| crystal | symmetry | case | theory | remark | result |
|---|---|---|---|---|---|
| AlN (aluminum nitride) | - | complex of a substitutional S impurity at the N site and a substitutional Si impurity at the Al site, charge +1, spin 1/2, about Cs symmetry, nucleus: N with 1 Si at 1.78 Å and 3 Al at 1.93 Å, 1.78 Å from the atom with the most spin | PBEsol on HSE06 geometries | - | a_iso(¹⁴N) 28.4 MHz; ¹⁴N anisotropic hyperfine constant b (A∥ = a + 2b) 1.72 MHz; e²Qq/h (¹⁴N) 1.00 MHz; atomic spin population (Voronoi partitioning) 0.048 electrons |
| GaN (gallium(III) nitride) | - | substitutional K impurity at the Ga site, charge 0, spin 1, about Cs symmetry, nucleus: N with 4 Ga at 1.93 to 1.96 Å, 2.83 Å from the atom with the most spin, mean of 2 alike | HSE06 | - | a_iso(¹⁴N) 2.80 MHz; ¹⁴N anisotropic hyperfine constant b (A∥ = a + 2b) 1.32 MHz; e²Qq/h (¹⁴N) -0.17 MHz; nuclear quadrupole coupling asymmetry η 0.74; atomic spin population (Voronoi partitioning) 0.046 electrons; site-projected net spin of s character (PAW sphere) 0.003 electrons |
| h-boron nitride | P6_3/mmc | complex of a substitutional C impurity at the B site and a substitutional Si impurity at the B site, at the measured lattice, charge +1, spin 1/2, about C1 symmetry, nucleus: N with 3 B at 1.45 Å, 3.0 Å from the atom with the most spin | r²SCAN on HSE06 geometries | in a test radical the isotropic part was over 25% off the all-electron value | a_iso(¹⁴N) 18.7 MHz; ¹⁴N anisotropic hyperfine constant b (A∥ = a + 2b) 4.48 MHz |